Within LDA, a (010) slab of ordered Hf0.5Zr0.5O2 (Pc) (5.0 Å thin film) is found to have a calculated VBM–CBM gap of 3.44 eV. Within LDA, an atomically thin sheet of CrGaS2Br2 (Pmm2) (2 ML) is found to have a maximum spin magnetic moment on a single atom of 2.670 μ_B. Within LDA, an atomically thin sheet of ordered Hf0.25Zr0.5Ti0.25Se2 (P2/m) (2 ML) is found to have an EA of 5.66 eV. Within GGA-PBE, neutral V_Lu in LuAl3O6 (R3) (calculated in a cell of 40 atoms) is found to have a total spin magnetic moment of the cell of 2.999 μ_B and a maximum spin magnetic moment on a single atom of 0.396 μ_B.